First-principles data

## (100) tetragonal Mn₂AlSi surface [I4/mmm], 5.6 Å thick film
r2SCAN+rVV10 results
E_surf: 1.7 J/m2

## HfGeO4 [I41/a]
HISS results
calculated largest E_g near the Fermi energy: 7.248 eV
calculated occupied-unoccupied gap: 7.248 eV

## B2 TiRu [Pm3̄m], Nb replacing Ru (Nb_Ru), 12.5% Nb-doped
optPBE-vdW results
average DOS within approximately ±0.4 eV of the Fermi level: 0.608 states/eV per atom

## (110) monoclinic Sr₄RhAg₂ surface [C2/m], 4.4 Å thick film
r2SCAN+rVV10 results
work function: 2.4 eV

## chalcopyrite ZnSnP₂, Rh replacing Zn (Rh_Zn), substituted fraction x = 1/10
r²SCAN results
energy of substitution: 1.2 eV

## LaTi2Ga4 [I4/mmm], (100) surface, 6.8 Å film
GGA-PBEsol results
E_surf: 1.5 J/m2

## (010) orthorhombic V₅Mn₆Ge surface [Cmmm], 6.0 Å thick film
r2SCAN+rVV10 results
remark: doubtful: it includes the strain energy of another functional's geometry
E_surf: 2.6 J/m2

## monoclinic SrCa₃Zr₄N₈ [C2/m]
MACE-MPA-0 (machine-learned potential) results
mean atomic volume: 14 Å^3/atom

## (112̄0) trigonal TiNiAl₂ surface [P3m1], 5.6 Å thick film
GGA-PBEsol results
work function: 3.8 eV

## Ge₄C, film, in (112̄0) orientation,, ~7 Å thick ({110} of the parent cubic lattice), outermost Ge replaced by Si
GGA-PBEsol results
work function: 4.8 eV

## rhombohedral BSiPN₄ [R3], neutral P vacancy defect (Vac_P), calculated in a cell of 49 atoms
DFT-LDA results
net μ_spin per cell: 1 μB
largest local spin magnetic moment μ_spin: 0.706 μB

## Ba3IrO6, (010) film, about 12 Å thick (on the ordered crystal's own axes), with S for the outermost O
GGA-PBEsol results
average DOS within approximately ±0.2 eV of the Fermi level: 0.386 states/eV per atom
spin polarisation in the vicinity of the Fermi level: -84.42 %
largest local spin magnetic moment μ_spin: 1.092 μB

## monoclinic Li₂Ga₂Se₃S [C2]
GGA-PBEsol results
Poisson's ratio ν_H in the Hill approximation: 0.315
polycrystalline longitudinal sound velocity: 4.062 km s⁻¹
transverse elastic wave velocity in the polycrystal: 2.113 km s⁻¹
Debye temperature derived from elastic moduli: 249.5 K

## hexagonal Hf₂Fe₃Sn [P6₃/mmc]
GGA-PBEsol results
incompressibility: 173 GPa

## tetragonal Hg₂STe [P4̄m2], Cl replacing Te (Cl_Te), substituted fraction x = 1/8
vdW-DF3-opt2 results
remark: doubtful: it includes the strain energy of another functional's geometry
energy of substitution: -0.8 eV

## triclinic CaHBr₂ [P1̄], Cl replacing Br (Cl_Br) (site 2 of 2), substituted fraction x = 1/16
r²SCAN results
energy of substitution: -0.4 eV

## tetragonal Ga₅PAs₂Sb₂ [I4̄m2]
GGA-PBEsol results
mean atomic volume: 24 Å^3/atom

## triclinic RbCrCl₃ [P1̄], neutral Cl self-interstitial (Clᵢ), calculated in a cell of 30 atoms
WC results
remark: not the ground state
net μ_spin per cell: 23 μB
largest local spin magnetic moment μ_spin: 3.826 μB

## rhombohedral SnGe₃Si₂N₈ [R3̄m], Ga replacing Si (Ga_Si), substituted fraction x = 1/4
r²SCAN results
energy of substitution: 2.4 eV

## cubic NaMgIrH₆ [F4̄3m], Sn replacing Ir (Sn_Ir), substituted fraction x = 1/4
MACE-MPA-0 (machine-learned potential) results
energy of substitution: 5.9 eV

## tetragonal Hf₄VC₅ [I4/mmm], neutral Hf vacancy defect (Va_Hf) (site 2 of 2), calculated in a cell of 50 atoms
r²SCAN results
average DOS within approximately ±0.4 eV of the Fermi level: 0.292 states/eV per atom

## Al2Se3 [Cmc21]
DFT-LDA results
harmonic mean of the directional hole effective masses: 0.617 m_e

## trigonal TaNb₆MoC₄ [P3m1], neutral Mo vacancy defect (Vac_Mo), vs. pure elements, 48 atoms/cell
HSE results
remark: doubtful: it includes the strain energy of another functional's geometry
defect formation enthalpy ΔH_f: 4.5 eV

## tetragonal RuCo₂Ni₃Al₆ [I4mm]
rev-vdW-DF2 results
average DOS within approximately ±0.4 eV of the Fermi level: 0.526 states/eV per atom
spin polarisation in the vicinity of the Fermi level: -0.14 %
largest local spin magnetic moment μ_spin: 0.072 μB

## orthorhombic RbAgO₂ [Pmmm], F replacing O (F_O), substituted fraction x = 1/16
DFT-LDA results
remark: doubtful: it includes the strain energy of another functional's geometry
energy of substitution: -1.3 eV

## (112̄0) rhombohedral PbSnSSe surface [R3m], 4.2 Å thick film
GGA-PBEsol results
remark: doubtful: the cells may differ in a second way, such as a distortion that only some of them made, so their differences needn't come from the stated change
valence band maximum below the vacuum level: 4.7 eV

## MgCd2Hg2O5 [C2/m]
optPBE-vdW results
mean atomic volume: 14 Å^3/atom

## (112̄0) rhombohedral Al₅As₃Sb₂ surface [R3m], 8.3 Å thick film
HISS+SOC results
calculated lowest direct band-gap energy E_dir: 2.020 eV

## monoclinic Sn₂GePb [C2/m]
GGA-PBEsol results
average DOS within approximately ±0.4 eV of the Fermi level: 0.201 states/eV per atom

## InAl3As3Sb [P3m1], neutral Sb-on-As antisite (next to 4 Al), 32-atom cell
TASK results
calculated largest E_g near the Fermi energy: 1.538 eV
calculated occupied-unoccupied gap: 1.538 eV

## orthorhombic WMo₃S₂Se₆ [Pmm2]
r2SCAN+rVV10 results
unit-cell parameter a: 3.269 Å
lattice parameter b: 12.99 Å
lattice constant c: 5.663 Å

## Ca2MgPt2 [Immm], (100) surface, 4.3 Å film
GGA-PBEsol results
E_surf: 1.0 J/m2